Calculated properties

r2SCAN+rVV10 gives C2Si [P3m1] a cell volume per atom of 8.9 Å³/atom.
PBEsol predicts that La2ScTiO6 [I4/m] has an electronic DOS in a window of about ±0.4 eV centered on the Fermi energy of 0.384 states/eV per atom and a maximum spin magnetic moment on a single atom of 0.000 Bohr magnetons.